Formula	System	Method	Remark	Result
Cl-terminated Si₀.₅Ge₀.₅(100)-(2×1) with one Cl per dimer atom	etch step (*Si)2GeCl2 → the surface without it + GeCl2(g) (GeCl2 leaving; once the site has reacted with 1 HCl), at the Ge that starts bonded to Cl at 2.17, Cl at 2.19, Si at 2.41 and Si at 2.43 Å, whose 2.43 Å bond breaks, whose 2.41 Å bond breaks, 1.22 nm² cell	RPBE//r²SCAN+rVV10	r2SCAN+rVV10 missed its lab check on desorption; includes the strain of a crowded layer; one random arrangement of the alloy	reaction energy (products separated) 0.25 eV; energy required to desorb the volatile reaction product -0.53 eV
monoclinic hafnium oxide	titanium on the hafnium site complexed with zirconium on the hafnium site, charge -2, spin 1, about C1 symmetry, nucleus: Zr with 7 O at 1.96 to 2.31 Å, part of the defect, 3.91 Å from the atom with the most spin	r²SCAN on HSE06 geometries	hardly checked against measurements for such a metal; the isotropic part lacks core polarization; in a test radical the isotropic part was over 25% off the all-electron value	axial hyperfine parameter b of ⁹¹Zr (defined by A∥ = a + 2b) 0.59 MHz
interstitial-type O defect near the boundary of non-crystalline ZrO₂ on non-crystalline SiO₂	within amorphous ZrO₂, 0.6 Å off interface 1, attached to 2 O in charge state q = +2, to 2 Si and 1 Zr in charge state q = -2	HSE06 hybrid DFT	one site in one model; its depth differs with its charge	net magnetic moment (spin only) in charge state +2 0.00 Bohr magnetons; O–O bond length, the shortest bond of the O atom, in charge state +2 1.414 angstrom; net atomic charge on the O atom from IAO population analysis, charge state +2 0.02 e
amorphous InGaZnO4 with 6.9 OH per nm²	C atom (in C12H33N4Zr; bonded to 3 H and C; one of 4 alike) of reacted Zr(NEtMe)4 (turned into C12H33N4Zr (with H from the slab, on Ga and O)), coverage 0.43 per nm²	PBEsol ΔSCF on r²SCAN+rVV10 geometries	its lab check passed, but had no case like this; one small patch, and a learned potential made the glass; the surface is metastable, as it has a lower form; other products may be lower	C 1s binding energy (referenced to the vacuum level of the adsorbate-free surface, calibrated to one measured line) 289.57 eV